rev-vdW-DF2 run on (100) TiSi2-type TiGe2 surface, thickness t = 4.9 Å finished: density of states within about 0.2 eV of the Fermi level = 0.568 states/eV per atom
DFT (PBE) run on (001) fcc Mg surface, thickness t = 6.8 Å finished: density of states within about 0.2 eV of the Fermi level = 0.626 states/eV per atom